[r2SCAN+U] Ag2CoAlF7 (No. 2): band gap pressure coefficient = 16.3 meV/GPa, calculated ∂Eg/∂(ln V) = -1.28 eV, calculated volume deformation potential of the minimum direct band gap = -1.30 eV, volume scaling exponent of the magnetic moment = -0.01, bulk modulus −V(∂P/∂V) = 78.3 GPa
[DFT (r2SCAN)] Sr3Rh2O6 (No. 167): B/G = 2.02, longitudinal wave velocity = 5.76 km/s, transverse sound velocity = 3.14 km/s, Debye-averaged speed of sound = 3.51 km/s, characteristic Debye temperature Θ = 439 K, theoretical minimum κL = 1.2 W/(m K)